First-principles data

the gas-phase dissociative electron attachment e⁻ + Si(OSiH3) → Si + SiH3O⁻ by ωB97M-V//ωB97X-D3(BJ) (remark: not checked against measurements) => thermochemical threshold energy at 0 K 2.06 eV
adatom of H on free-standing monolayer WSe2 (2H) under 4% biaxial tension by r2SCAN+rVV10 (remark: depends on the cell's size; the same atoms are lower as another defect; not checked against measurements) => binding energy of the free neutral atom to the sheet (positive if bound) 0.68 eV
the reaction CH2CHC(O)CHCHCHC* → CH2CHC(O)CHCCHC* + H* on Rh(111) by optB88-vdW//rev-vdW-DF2 (remark: the same calculation in rev-vdW-DF2 missed its lab check) => activation barrier from the adsorbed reactant 0.71 eV
otherwise clean 2×1-reconstructed Si(001) under an in-plane strain of +1.5%, reaction GeH3* → GeH2* + H* (decomposition of an adsorbed fragment; the group's H moves to a surface Si atom that is three or more bonds from its site, and its Ge atom bonds to a surface Si atom that is two bonds from its site) at the two atoms of one dimer (Si-GeH3 and Si-H), cell cross-section 2.44 nm² parallel to the surface by HSE06-D3(BJ)//r2SCAN+rVV10 (remark: not checked against measurements) => reaction energy -0.93 eV
adsorbed SiH₂Cl₂ on unpassivated Ge(100) with a p(2×2) buckled-dimer reconstruction, coverage 0.78 per nm², reacted: split into SiH2Cl (on Ge) and Cl (on Ge), 1 Si-Cl bond opened by HSE06-D3//r2SCAN+rVV10 (remark: the same calculation in r2SCAN+rVV10 missed its lab check; other products may be lower) => reactive adsorption energy from the gas (negative if exothermic) -1.72 eV
(100) facet of HfF₄, reaction Hf* + 4 F* + CO(g) → Hf vacancy + HfF4(CO)(g) at a top Hf atom (originally bonded to 6 F), simulation cell with a 1.52 nm² cross-section parallel to the surface by r2SCAN+rVV10 (remark: not checked against measurements) => overall reaction energy per atom removed 3.28 eV
reaction Co(tmeda)Cl2* → Co(CH3N(CH2)CH2CH2N(CH3)CH3)Cl2* + H* on Si-terminated CoSi2(111), tmeda: tetramethylethylenediamine by harmonic transition-state theory on RPBE//rev-vdW-DF2 => log10 of the forward rate constant in s⁻¹ (200 °C) 1.2, log10 of the forward rate constant in s⁻¹ (300 °C) 3.2, log10 of the forward rate constant in s⁻¹ (400 °C) 4.6, log10 of the backward rate constant in s⁻¹ (300 °C, per site at unit coverages) 7.7, log10 of the reaction probability per collision from the gas (300 °C) -12.2
quartz (silicon(IV) oxide) (P3₂21), Pt substitutional on Si (Pt(Si)), lowest-energy configuration for each charge state by HSEsol (remark: the spin is unsure; not checked against measurements) => transition level above valence band (+1/0) 1.34 eV, pressure coefficient of the transition level's height above the valence band (+1/0) 189 meV/GPa, pressure coefficient of the transition level's depth below the conduction band (+1/0) -85 meV/GPa
SiH₃OH/Mo(111) adsorption system by detailed balance with unit sticking on r2SCAN+rVV10//rev-vdW-DF2 (remark: the same calculation in rev-vdW-DF2 missed its lab check on binding energies) => log10 of the desorption rate constant in s⁻¹ (200 °C) -5.5, log10 of the desorption rate constant in s⁻¹ (300 °C) -1.6, log10 of the desorption rate constant in s⁻¹ (400 °C) 1.1
fifth intermediate in the aqueous cleavage of the Si-N bond of SiH(NH2)2-NHSiH3 (a cluster model of hydrogen-rich nitride or polysilazane) by acid hydrolysis with H3O⁺, 3 further explicit waters, etchant at 1 mol/L, associative path; at this point: adduct by B3LYP-D4/C-PCM => Si-N distance (bond to the leaving group) 2.006 Å
moly disilicide (I4/mmm), Li hopping between interstitial positions by r2SCAN (remark: not checked against measurements; may not be converged with the cell's size) => solution energy at the highest saddle (against bulk Li) 5.39 eV
Bi-substituted 3C-SiC (F-43m) at a doping level of 1.5×10²¹ atoms/cm³ (3.12% of C lattice positions), periodic dopants in charge state q = 0, undoped lattice parameters from r2SCAN, w/o SOC by LAK on r2SCAN geometries (remark: not checked against measurements) => shift on doping of the lowest level into which the conduction band edge splits -0.821 eV, spectral weight of the lowest level into which the conduction band edge splits 31 %, shift on doping of the second-lowest level into which the conduction band edge splits 0.107 eV, spectral weight of the second-lowest level into which the conduction band edge splits 65 %
amorphous oxide of In and Ga in the atomic ratio 3:1, Ga atom (bonded to 4 O; 3.73 Å from the defect) at interstitial H (charge -1; as H on metal; nearest metals In at 1.8 Å, In at 2.0 Å, Ga at 2.8 Å, In at 3.0 Å and Ga at 3.7 Å) by LAK on r2SCAN geometries (remark: such values missed their lab check; a learned potential made the glass; usually not the lowest form at this charge) => quadrupole coupling C_Q of ⁷¹Ga -14.7 MHz
gas-phase reaction [LuCl3]2 → 2 LuCl3 by PBE0-D3(BJ) (remark: not checked against measurements) => dissociation enthalpy at 298 K 217.5 kJ/mol, reaction entropy at 298 K and 1 bar 173 J/(mol K)
electron-induced heterolytic cleavage ZrClBr → ZrBr⁺ + Cl⁻ in the gas phase by CCSD(T)//ωB97X-D3(BJ) (remark: not checked against measurements) => thermochemical threshold energy at 0 K 8.37 eV
monoclinic hafnium(IV) oxide, Hf self-interstitial (Hfᵢ), total spin moment of 0 μB in the +2 charge state and 1 μB in the +1 charge state by DD-r2SCAN (remark: a lower electronic state was found; the host also self-traps holes; such values missed their lab check) => vertical emission energy if radiative (hole capture at charge +1) 3.89 eV, vertical photoionization energy (hole release from charge +2) 5.56 eV
a-In–Ga–Zn–O with cation ratio In:Ga:Zn = 5:1:6, O atom (bonded to 4 In; 2.82 Å from the defect) at interstitial H (charge -1; as a hydroxyl; nearest metals In at 2.6 Å, Zn at 2.6 Å, In at 2.7 Å, Zn at 2.7 Å and In at 2.8 Å) by LAK on r2SCAN geometries (remark: such values missed their lab check; a learned potential made the glass; the structure isn't a minimum in HSE06; it may ionize in a larger cell; metals trap two of the electrons, and in HSE06 such forms are almost never as stable as charge +1) => quadrupole coupling C_Q of ¹⁷O 2.02 MHz
gas-phase reaction PH2(OiPr) → PH3 + Me2CO by transition-state theory on CCSD(T)//PBE0-D3(BJ) (remark: not checked against measurements) => log10 of the high-pressure rate constant in s⁻¹ (200 °C) -21.6, log10 of the high-pressure rate constant in s⁻¹ (300 °C) -15.5, log10 of the high-pressure rate constant in s⁻¹ (400 °C) -11.2
aluminium arsenide (F4̄3m), N on As's site at the intrinsic stacking fault on (111), defect charge of 0 by HSE06 on r2SCAN geometries (remark: not checked against measurements) => segregation energy (on the site nearest the fault plane, negative if bound) -0.008 eV, segregation energy (on the lowest site near the fault, negative if bound) -0.018 eV
aqueous reaction H15FSi10 (SMILES F[Si]12[SiH2][SiH]3[SiH2][SiH]([SiH2][SiH]([SiH2]3)[SiH2]1)[SiH2]2) + H2O2 → H15FOSi10 (SMILES F[Si]12O[SiH2][SiH]3[SiH2][SiH]([SiH2][SiH]([SiH2]3)[SiH2]1)[SiH2]2) + H2O, purely implicit solvation in pure water, undissociated molecules at 1 M by LC-ωPBE-D3(BJ)/SMD//B3LYP-D4 (remark: checked against only a few measurements) => Gibbs energy of reaction at 25 °C -488.4 kJ/mol
isolated neutral S–Ba atom pair, lowest-lying state found, unrestricted orbitals by scalar-relativistic r2SCAN => net number of unpaired spins (1.3 Å apart) 2, net number of unpaired spins (1.4 Å apart) 0.00, net number of unpaired spins (1.5 Å apart) 0.00, net number of unpaired spins (1.6 Å apart) 0.00, net number of unpaired spins (1.8 Å apart) 0.00, net number of unpaired spins (2 Å apart) 0.00
clean TiN(100), reaction Mo(NtBu)2(NMe2)2 → Mo(NtBu)2(NMe2)* + NMe2* (Mo(NtBu)2(NMe2)2 = bis(tert-butylimido)bis(dimethylamido)molybdenum) at a full inhibitor layer of aniline (bound by aniline → C6H6N* + ½ H2; 4.5 per nm²), less one molecule per cell,, cell footprint 1.78 nm² by rev-vdW-DF2//r2SCAN+rVV10 (remark: not checked against measurements; a higher saddle may lie on the way; from a constrained structure, not a true saddle; the inhibitors move aside, over an unknown barrier) => transition-state energy (relative to the separated reactants) 2.69 eV, activation barrier (from the adsorbed state) 3.32 eV, shift of the transition-state energy by the inhibitor (inhibited less uninhibited surface, each at its best site) 4.87 eV
a parallel bilayer of GaSe in AbbA BccB stacking, sites lettered from the bottom, anions in capitals, doped by two symmetric gates, carriers at 300 K, atoms held fixed by LDA (remark: not checked against measurements; rough if the carriers fill a light pocket) => Fermi level minus the valence band maximum with 3×10¹³ holes per cm² 21 meV, Fermi level minus the valence band maximum with 1×10¹³ holes per cm² 55 meV, Fermi level minus the valence band maximum with 0.3×10¹³ holes per cm² 88 meV, Fermi level minus the conduction band minimum with 0.3×10¹³ electrons per cm² 0 meV, Fermi level minus the conduction band minimum with 1×10¹³ electrons per cm² 51 meV, Fermi level minus the conduction band minimum with 3×10¹³ electrons per cm² 113 meV
2H-aluminium nitride, Fe substitutional on Al (Fe(Al)), charge state -1, 4 unpaired electrons, free-carrier scattering neglected, defect concentration 1 × 10²⁰ cm⁻³ by HSE06 (partly with r2SCAN force constants) + T-matrix and Boltzmann transport (remark: the same calculation in r2SCAN missed its lab check on dopants that give free carriers; the defect's scattering is probably a little low; leaves out scattering by the defect's spin or reorientation) => mean phonon-defect scattering rate from the force-constant change alone (2 THz) 0.62 ns⁻¹, mean phonon-defect scattering rate from the force-constant change alone (3 THz) 14 ns⁻¹, mean phonon-defect scattering rate from the force-constant change alone (4 THz) 69 ns⁻¹, mean phonon-defect scattering rate from the force-constant change alone (6 THz) 63 ns⁻¹, mean phonon-defect scattering rate from the force-constant change alone (8 THz) 79 ns⁻¹, mean phonon-defect scattering rate from the force-constant change alone (12 THz) 68 ns⁻¹
SiHF₂* dissociation to SiF₂* + H* at the (111) surface of iridium by rev-vdW-DF2 (remark: this method missed its lab check; the saddle is mainly another motion than the bond's breaking) => activation barrier from the adsorbed reactant 0.05 eV
Y-substituted polar orthorhombic Hf₀.₅Zr₀.₅O₂ with Y on 6.25% of cation sites and 1.56% of the O sites vacant to compensate it, (111) film, +2% biaxial strain, one Hf₁₅Zr₁₅Y₂O₆₃ SQS, lowest-barrier unconstrained switching path found, 32 f.u. by HSE06 on r2SCAN+rVV10 geometries => calculated band gap (at the transition state) 5.29 eV
(101̄0)-oriented 180° domain wall in Al₀.₆₆₇Y₀.₃₃₃N with the wurtzite structure, zigzag-type IDB*, one random solid-solution snapshot, N = 216 sites by r2SCAN on r2SCAN+rVV10 geometries (remark: not checked against measurements) => wall energy 124 mJ/m², mean barrier for the wall to move one step, held flat 357 mJ/m²
isolated neutral Cd–Tl atom pair, lowest-energy state found, zero impact parameter, as a function of c.m. collision energy by scalar-relativistic PBE0 (remark: not checked against measurements) => distance of closest approach (at 300 eV) 1.023 Å, distance of closest approach (at 1000 eV) 0.764 Å, distance of closest approach (at 3000 eV) 0.561 Å
dissociation of adsorbed SiClCH₃ into SiCH₃* and Cl* on Si-terminated Mo₃Si(110) by rev-vdW-DF2 => Si-Cl distance in the transition state (breaking bond) 2.85 Å, magnitude of the transition state's imaginary frequency (rigid slab) 148 cm-1, net Bader charge on the adsorbate in the transition state -0.39 e, zero-point correction to the forward barrier -0.02 eV
antipolar orthorhombic (Pbca) ZrO₂ co-doped with 6.25 cat.% Lu and 6.25 cat.% Nb, σ = 0, single SQS configuration, Zr₂₈Lu₂Nb₂O₆₄ by r2SCAN+rVV10 => mean Bader charge of Lu 2.22 e, mean Bader charge of Zr 2.69 e, mean Bader charge of Nb 2.88 e, mean Bader charge of O -1.34 e
bare a-InGaZnO₄ surface, C atom (in C2H6Ga; bonded to 3 H and Ga; C-Ga 1.96 Å) of reacted GaMe3 (split into C2H6Ga (on O) and CH3 (on Ga)), adsorbate coverage of 0.86 per nm² by r2SCAN ΔSCF on r2SCAN+rVV10 geometries (remark: not checked against measurements; one small patch, and a learned potential made the glass; other products may be lower) => core-level C 1s binding-energy shift (relative to C bonded to 3 H and Ga in gaseous GaMe3) -0.07 eV, initial-state part of the C 1s shift (relative to C bonded to 3 H and Ga in gaseous GaMe3) 1.06 eV, final-state (screening) part of the C 1s shift (relative to C bonded to 3 H and Ga in gaseous GaMe3) -1.13 eV
180° DW on (110) in tetragonal KNbO₃, at -1% biaxial strain perpendicular to the polar axis by PBEsol (remark: not checked against measurements; the path didn't fully converge) => barrier for the whole wall to move one step 58.2 mJ/m²